First-principles data

Calculations on the (100) surface plane of ordered In0.2Al0.8Sb (I-4, tetragonal) (t_film = 19.7 Å) with TASK yield an electron affinity of 4.0 eV.
With r2SCAN+D4, we obtain for an isolated sheet of Ga3InSe3S (Pm, monoclinic) (number of layers: 2) (remark: doubtful) an electron affinity of 4.1 eV.
Calculations on the (11-20) surface of HgGaSbTe (R3m) (11.1 Å film) with LDA yield an electron affinity of 4.5 eV.
Calculations on the (100) surface plane of NbNaKOF5 (P4/nmm, tetragonal) (t_film = 6.0 Å) with r²SCAN yield an electron affinity of 3.1 eV.
Calculations on the (11-20) surface plane of MgRbSbBr6 (P312, trigonal) (t_film = 14.1 Å) with r²SCAN yield an electron affinity of 3.8 eV.
With LDA, we obtain for the (010) surface of InGaB2As4 (P1) (9.2 Å film) an electron affinity of 4.6 eV.
Calculations on an isolated sheet of AlInSe3 with LDA (remark: doubtful) yield an electron affinity of 5.4 eV.
With r²SCAN, we obtain for the (10-10) surface plane of Ga6SbAs5 (P31m, trigonal) (t_film = 18.2 Å) an electron affinity of 3.9 eV.